Computed values

Crystal	System	Functional	Remark	Ru-O bond length in the transition state (breaking bond) [Å]	O-H bond length in the transition state (forming bond) [Å]	Magnitude of the imaginary frequency at the transition state in the rigid-slab approximation [cm-1]	net QTAIM charge on the adsorbate in the transition state [e]	Zero-point vibrational energy correction to the forward reaction barrier [eV]
the reaction Ru(hfac)2(CO)2* + H* → Ru(hfac)(CO)2* + Hhfac* on Ru(0001) precovered with 5.0 H per nm²	1.59 nm² cell, Hhfac: hexafluoroacetylacetone (enol), hfac: hexafluoroacetylacetonate	rev-vdW-DF2	the layer rearranges into a higher form than its reference, and a lower one may exist; the search may have missed a lower arrangement of the layer; DFT didn't follow the whole path	2.24	3.19	84	-1.96	-0.03